Computed values

revPBE gives orthorhombic SnSi4Ge3C2 in Imm2, orthorhombic (remark: doubtful: it includes the strain energy of another functional's geometry) an energy of mixing from SnSi4Ge5 and SnSi4C5 in the Imm2 structure of 277.0 meV/atom.